DFT results

Within optB88-vdW//rev-vdW-DF2, the reaction CHCHCHC* → CHCHCC* + H* on Si-terminated CoSi2(111) (remark: not checked against measurements) is found to have a reaction energy relative to isolated adsorbed species, without coadsorbate interactions of 0.60 eV.

A Cu substitutional on Zn (Cu_Zn) in zincite (ZnO) (energetically preferred configuration in each charge state) was studied in HSE06 (remark: not checked against measurements), where its P_min (q = +1, EF at VBM), lowest principal value of the elastic dipole tensor Pij (P > 0 for expansion) equals -1.2 eV, its elastic dipole tensor, middle principal component, q = +1, EF at VBM, positive if the defect expands the lattice equals 0.0 eV and its maximum eigenvalue of the elastic dipole tensor Pij for q = +1 and EF = E_VBM (positive = expansive) equals 3.2 eV.

the short-circuited HfN(111)/Pca2_1-Hf0.5Zr0.5O2(001)/HfN(111) heterostructure with each electrode terminated by its Hf plane (single-domain ordered-alloy slab with 8 cation planes, rock-salt-structured HfN strained to match it, abrupt contacts, P = 0 for cubic fluorite) was studied in TASK on r²SCAN+rVV10 geometries (remark: the same calculation in HSE06 missed its lab check; the electrode is strained by up to 5.3%; the film became distorted at an interface), where its φBn at the interface where P points from the electrode into the film equals 1.04 eV, its n-type Schottky barrier with polarisation pointing towards the interface equals 0.65 eV, its hole Schottky barrier height with polarization pointing away from the interface equals 4.27 eV and its φBp at the interface where P points from the film into the electrode equals 4.66 eV.

Within PBE0-D3(BJ)//ωB97X-D3(BJ), the gas-phase ion-pair formation e⁻ + Si(NMe2)3 → Si(NMe2)2⁺ + NMe2⁻ + e⁻ (remark: not checked against measurements) is found to have a thermodynamic threshold energy at 0 K of 8.98 eV.